Calculated properties

ωB97M-V//ωB97X-D3(BJ) run on the gas-phase ion-pair formation e⁻ + Ni(MeCp)(allyl) → Ni(allyl)⁺ + MeCp⁻ + e⁻ (remark: not checked against measurements) finished: thermochemical threshold energy at 0 K = 8.82 eV
r2SCAN+rVV10//rev-vdW-DF2 run on Pt(CH₂CHCH)* dissociation into Pt* and CH₂CHCH* on Si-terminated PtSi(011) (b < a < c setting) (remark: this method puts whole depositions too far uphill) finished: reaction energy (each species adsorbed separately) = 0.06 eV